{"formula": "trigonal Al2ScInN4", "sg": "P3m1", "case": "under 6 GPa pressure", "xc": "r2SCAN", "calculated min. direct gap [eV]": 2.170}